TASK on r2SCAN+rVV10 geometries run on 2H-MoS2:As (P63/mmc, 6.25% S-site substitution, [As] = 2.3×10²¹ cm⁻³), layered bulk, neutral dopants in a periodic supercell, undoped r2SCAN+rVV10 lattice parameters, without SOC (remark: not checked against measurements) finished: Fermi level below the valence band edge (undoped host with as many holes in jellium) = 0.735 eV
r2SCAN meta-GGA run on 3C-SiC (F-43m) with Al on 3.12% of the Si sites (1.5×10²¹ cm⁻³), periodic array of neutral dopants, at the undoped r2SCAN lattice, no spin-orbit coupling (remark: not checked against measurements) finished: Fermi level below the valence band edge (undoped host with as many holes in rigid bands) = 0.159 eV, density of states at the Fermi level (undoped host with as many holes in rigid bands) = 1.3e+22 per eV per cm³
r2SCAN meta-GGA run on C-substituted InAs (F-43m, As-site dopant fraction 6.25%, dopant concentration 1.1×10²¹ cm⁻³), non-SOC calculation, ordered array of charge-neutral dopants, undoped r2SCAN+rVV10 cell parameters (remark: not checked against measurements) finished: Fermi level below the valence band edge (undoped host with as many holes in rigid bands) = 0.282 eV, density of states at the Fermi level (undoped host with as many holes in rigid bands) = 6.3e+21 per eV per cm³
LAK on r2SCAN+rVV10 geometries run on 2H-MoSe2 (P63/mmc) with a substitutional Nb_Mo density of 6.7×10²⁰ cm⁻³ (4.17% of the Mo sublattice), layered bulk, neutral dopants in a periodic supercell, undoped r2SCAN+rVV10 lattice parameters, without SOC (remark: not checked against measurements; the sampled k-points may miss some valleys) finished: Fermi level below the valence band edge = 0.256 eV, Fermi level below the conduction band edge = 1.282 eV
TASK on r2SCAN geometries run on 3C-SiC (F-43m) with Ga on 6.25% of the Si sites (3.0×10²¹ cm⁻³), periodic array of neutral dopants, at the undoped r2SCAN lattice, no spin-orbit coupling (remark: not checked against measurements) finished: Fermi level below the valence band edge (undoped host with as many holes in rigid bands) = 0.274 eV, density of states at the Fermi level (undoped host with as many holes in rigid bands) = 1.5e+22 per eV per cm³
LAK on r2SCAN geometries run on InP (F-43m) with Cd on 3.12% of the In sites (6.1×10²⁰ cm⁻³), periodic array of neutral dopants, at the undoped r2SCAN+rVV10 lattice, no spin-orbit coupling (remark: not checked against measurements) finished: Fermi level below the valence band edge = 0.156 eV, Fermi level below the conduction band edge = 1.728 eV
r2SCAN meta-GGA run on InAs (space group F-43m) doped with 2.8×10²⁰ cm⁻³ Mg occupying 1.56% of the In sublattice, non-SOC calculation, ordered array of charge-neutral dopants, undoped r2SCAN+rVV10 cell parameters (remark: not checked against measurements) finished: Fermi level below the valence band edge (undoped host with as many holes in jellium) = 0.115 eV
HSE06 on r2SCAN+rVV10 geometries run on 2H-WS2 (P63/mmc) with P on 1.56% of the S sites (5.7×10²⁰ cm⁻³), bulk layered crystal, periodic array of neutral dopants, at the undoped r2SCAN+rVV10 lattice, no spin-orbit coupling (remark: not checked against measurements) finished: Fermi level below the valence band edge = 0.352 eV, Fermi level below the conduction band edge = 1.822 eV